a-InGaZnO (In:Ga:Zn = 1:1:2) with one O atom replaced by Cl (n-type limit (EF at the CBM), references ½Cl2 and ½O2) was studied in DFT-HSE06 (remark: a learned potential made the glass; not checked against measurements), where its site-to-site variation (standard deviation) of ΔHf for the defect with charge +1 equals 0.43 eV.
interstitial O in amorphous InGaZnO4 of low density (4.75 g/cm³) (Fermi level at the conduction band minimum, against ½O2) was studied in DD-PBE0 (remark: a learned potential made the glass; not checked against measurements, and a related check on crystals missed), where its site-to-site variation (standard deviation) of ΔHf for the defect with charge 0 equals 0.21 eV and its site-to-site variation (standard deviation) of ΔHf for the defect with charge -2 equals 0.34 eV.
Within HSE06 (relaxed in HSE06), an O vacancy in amorphous In-Ga-Zn oxide (In:Ga:Zn = 3:2:1) (Fermi level at the conduction band minimum, against ½O2) (remark: a learned potential made the glass; not checked against measurements) is found to have a site-to-site variation (standard deviation) of ΔHf for the defect with charge +2 of 0.57 eV.